First-principles data

Formula & Case & Theory & Remark & log10 of the surface reaction rate constant relative to the adsorbed state, k in s⁻¹, T = 250 °C \\
\hline
amorphous SiO$_{2}$ surface with an OH density of 4.1 nm⁻² & reaction O-[C3H9Si]* + Ru(EtCp)(dmpd) → O-Ru(EtCp)* + [C3H9Si]dmpd (Ru(EtCp)(dmpd) = (2,4-dimethylpentadienyl)(ethylcyclopentadienyl)ruthenium) at a full inhibitor layer of (dimethylamino)trimethylsilane (bound by SiMe3(NMe2) + H* → SiC3H9* + C2H7N; 2.8 per nm²), less one molecule per cell,, 10 Pa gas pressure, 1.45 nm² cell & transition-state theory on optB88-vdW//r2SCAN+rVV10 & not checked against measurements; a higher saddle may lie on the way; from a constrained structure, not a true saddle; one patch of a glass that a learned potential made; the slab has a lower form; with estimated vibrations & -14.3 \\
bare W(110) surface & reaction HfCp(NMe2)3 → Hf(C5H5)(NMe2)2* + NMe2* (HfCp(NMe2)3 = (cyclopentadienyl)tris(dimethylamido)hafnium) at a full inhibitor layer of octylphosphonic acid (bound by OctPO3H2 → PC8H18O3* + ½ H2; 5.4 per nm²), 10 Pa gas pressure, 1.48 nm² cell & transition-state theory on r2SCAN+rVV10 & not checked against measurements; a structure isn't fully relaxed; a surface atom is drawn up, over an unknown barrier; from a constrained structure, not a true saddle; its electronic state is in doubt; with estimated vibrations & -125.6 \\
amorphous HfO$_{2}$ surface with an OH density of 6.7 nm⁻² & reaction [C7H5O2]* + HfCl4 → Cl* + [C7H5O2]HfCl3* at a full inhibitor layer of benzoic acid (bound by PhCOOH + OH* → C7H5O2* + H2O; 5.0 per nm²), less one molecule per cell,, 10 Pa gas pressure, 1.19 nm² cell & transition-state theory on rev-vdW-DF2//r2SCAN+rVV10 & not checked against measurements; an unconfirmed saddle; one patch of a glass that a learned potential made; with estimated vibrations & 6.2 \\
bare Ru(0001) surface & reaction [C8H17S]* + Hf(NMe2)4 → NMe2* + [C8H17S]Hf(NMe2)3 (Hf(NMe2)4 = tetrakis(dimethylamido)hafnium) at a full inhibitor layer of 1-octanethiol (bound by OctSH → C8H17S* + ½ H2; 5.7 per nm²), 10 Pa gas pressure, 1.57 nm² cell & transition-state theory on optB88-vdW//r2SCAN+rVV10 & not checked against measurements; an inhibitor lifts off the surface, over an unknown barrier; from a constrained structure, not a true saddle; with estimated vibrations & -73.9 \\